DFT results

Calculations on scheelite strontium tungstate [I4_1/a] ([110] axis strained by +3%, remaining dimensions unchanged) with AK13 yield a mean electron mass of 4.16 electron masses.
Calculations on scheelite-type lutetium orthovanadate (+1.6% [100] uniaxial strain) with DFT (r2SCAN) yield a mean electron mass of 2.27 electron masses.
Calculations on Na2TlPSe4 [I-42m] (on the lattice of Na2TlPS4) with DFT-PBEsol yield a mean electron mass of 0.72 electron masses.
Calculations on LiGaMn2O6 [R3] (spin-polarized, FM) with DFT (r2SCAN) yield a mean electron mass of 1.02 electron masses.
Calculations on Pb2Cd3SnS6 [P3m1] with DFT (r2SCAN) yield a mean electron mass of 0.22 electron masses.
Calculations on AlPb2TaO6 [Fm-3m] with DFT (r2SCAN) yield a mean electron mass of 0.28 electron masses.
Calculations on Cd5Pb2S6Se [R3m] with DFT (LDA) yield a mean electron mass of 1.00 electron masses.
Calculations on MgCd2Zn3S6 [P3m1] (P3m1 order with 21% unlike pairs) with DFT (r2SCAN) yield a mean electron mass of 0.21 electron masses.
With DFT (r2SCAN), we obtain for K2CaBr4 [I4/mmm] (at the lattice parameters of Rb2CaBr4) a mean electron mass of 0.41 electron masses.
Calculations on CsKOsO4 [I-4] with vdW-DF3-opt1 yield a mean electron mass of 3.28 electron masses.
With DFT (r2SCAN), we obtain for Cs2CaSnO4 [P-1] (ordered variant in P-1) a mean electron mass of 0.38 electron masses.
With DFT (r2SCAN), we obtain for AgMn2SbTe4 [I-42m] (remark: not the ground state) a mean electron mass of 1.06 electron masses.
With DFT (r2SCAN), we obtain for gallium(III) sulfide [Cm] (+1.6% [001] uniaxial strain) a mean electron mass of 0.35 electron masses.
Calculations on Pb3CdSSe3 [Imm2] (-1% uniaxial strain along [100]) with DFT (r2SCAN) (remark: doubtful) yield a mean electron mass of 0.43 electron masses.
Calculations on Na2SrSe2 [P-3m1] (-2% biaxial strain in the (11-20) plane) with hybrid DFT (HSE06) yield a mean electron mass of 0.24 electron masses.
With r2SCAN+D3(BJ), we obtain for AgH4C2N3S2 [P2_1/c] a mean electron mass of 3.78 electron masses.
Calculations on HfV2WO10 [P4] (at p = 10 GPa) with AM05 (remark: doubtful) yield a mean electron mass of 1.37 electron masses.
With rev-vdW-DF2, we obtain for ordered ZrS1.5Se0.5 [C2/m] a mean electron mass of 0.44 electron masses.
With hybrid DFT (HSE06), we obtain for Sr5N2Se2 [C2/m] (at 4 GPa) a mean electron mass of 0.29 electron masses.
Calculations on MoH3F3 [R3m] (at p = 8 GPa) with rev-vdW-DF2 yield a mean electron mass of 2.52 electron masses.
With DFT (r2SCAN), we obtain for sinoite (disilicon dinitride oxide) (sheared by +1.2% between the [100] and [010] axes) a mean electron mass of 0.46 electron masses.
With r2SCAN+D4, we obtain for 36H-silicon carbide (+4.5% [0001] uniaxial strain) a mean electron mass of 0.57 electron masses. Experiment gives unstrained SiC (alpha, wurtzite, P63mc) an electron mass of 0.6 m_e (300 K).
Calculations on Rb2CaMgAs2 [P-4m2] with DFT (LDA) yield a mean electron mass of 0.15 electron masses.
Calculations on SnMg2F6 [P-62m] with DFT (r2SCAN) yield a mean electron mass of 0.61 electron masses.
With MVS, we obtain for GaBN2 [P3m1] ((0001) in-plane biaxial strain of +1%) a mean electron mass of 0.35 electron masses.
With DFT (r2SCAN), we obtain for sodium octafluorotantalate [C2/c] ((100) in-plane biaxial strain of -1%) (remark: doubtful) a mean electron mass of 7.71 electron masses.
Calculations on Pb3STe2 [Immm] (biaxially strained by +3% in the (010) plane, cell otherwise fixed) with DFT-PBEsol (remark: doubtful) yield a mean electron mass of 0.14 electron masses.
Calculations on Hg2Zn5Se7 [I-4m2] with vdW-DF-cx yield a mean electron mass of 0.05 electron masses.
Calculations on AgZnAsO4 [I-4] with DFT-PBEsol yield a mean electron mass of 0.33 electron masses.
Calculations on SrBiCuS2Se [Cmcm] with AK13 (remark: doubtful) yield a mean electron mass of 0.39 electron masses.
With hybrid DFT (HSE06), we obtain for Pb2HgZnSe4 [Pm] a mean electron mass of 0.49 electron masses.
Calculations on Cd3Zn2STe4 [Cm] (at p = 1 GPa) with DFT (LDA) yield a mean electron mass of 0.06 electron masses.